DFT results

A Zn atom (bonded to 4 O; 2.69 Å from the defect) at interstitial H (charge -1; as a hydroxyl; nearest metals Ga at 2.4 Å, Zn at 2.7 Å, Ga at 2.8 Å, Ga at 3.0 Å and Ga at 3.0 Å) in amorphous Ga-Zn-O with Ga:Zn = 2:1 was studied in r²SCAN (remark: not checked against measurements; a learned potential made the glass; metals trap two of the electrons; without the cell's charged background, about 0.2 eV higher per unit of positive charge; with the core hole its sign may differ), where its initial-state Zn 1s binding-energy shift (relative to its element's mean in the defect-free film) equals -0.30 eV and its initial-state Zn 1s binding-energy shift (relative to the same atom without the defect) equals -0.13 eV.